Calculated properties

tetragonal KLi2F3 [#139], lattice parameters set to RbLi2F3 values; PBEsol; wavenumber of the lowest-lying optical phonon at the Brillouin zone centre (negative if imaginary): 74.23 1/cm; average high-frequency dielectric constant: 2.044; n_avg (long-wavelength limit, mean over directions): 1.430; birefringence Δn (ne − no): -0.001
cubic Ti5Rh3 [#229]; LDA; calculated bandgap energy: 0.00 eV
monoclinic IrSnSe [#14]; r²SCAN; orientationally averaged effective hole mass (harmonic average): 0.345 m_0
tetragonal ordered NaBeAs0.25P0.75 [#107]; PBEsol (remark: without LO-TO splitting); maximum zone-center phonon frequency (no LO-TO splitting): 580 1/cm
cubic Pb3P4 [#215]; LDA (remark: doubtful: the gap is so narrow that the bands may be crossed or inverted); calculated direct gap Eg,dir: 0.258 eV
YNbSe4 [I41/a]; PBEsol (remark: doubtful); orientationally averaged effective hole mass (harmonic average): 0.684 m_0
rhombohedral Sc3Ga2Al2N7 [#166]; HSE06; volume: 9.9 Å³ per atom
tetragonal LaSc5Al4 [#123]; PET-OMat-S (machine-learned potential); wavenumber of the lowest-lying optical phonon at the Brillouin zone centre (negative if imaginary): 66.99 1/cm
1T-HfTe2 [P-3m1], at 0.5 GPa; HSE06+D3(BJ); D(E) averaged from about 0.2 eV below to about 0.2 eV above EF: 0.184 states/eV per atom; Fermi-surface average of vF: 4.789 10⁵ m/s
trigonal Ga4Al2As3P3 [#156]; HSE06; formation enthalpy: -0.53 eV atom⁻¹
Pb2Ge2STe3 [R3m]; r²SCAN; cell length a: 4.290 angstrom; c lattice constant: 44.69 angstrom; crystallographic density Dx: 6.814 g/cm3; mean nearest-neighbour distance: 2.903 angstrom
orthorhombic GdScO3 [#62], -2% uniaxial deformation along [001]; HSE06; net spin moment: 1.40 μB/atom
rhombohedral RbNaLiP [#160]; PBEsol; wavenumber of the lowest-lying optical phonon at the Brillouin zone centre (negative if imaginary): 72.16 1/cm
tetragonal ZrAu6Al [#123]; WC (remark: doubtful: it includes the strain energy of another functional's geometry); formation enthalpy: -0.26 eV atom⁻¹
trigonal InAl2N3 [#156], under an applied pressure of 3 GPa; r²SCAN; cell length a: 3.208 angstrom; c lattice constant: 7.987 angstrom; crystallographic density Dx: 4.917 g/cm3; mean nearest-neighbour distance: 1.909 angstrom; shortest Al nearest-neighbour distance: 1.844 angstrom; distance from aluminum to the furthest atom in its first coordination sphere: 1.946 angstrom
rhombohedral Li7TaO6 [#146], +2.4% uniaxial deformation along [0001]; PBEsol (remark: without LO-TO splitting); maximum zone-center phonon frequency (no LO-TO splitting): 734 1/cm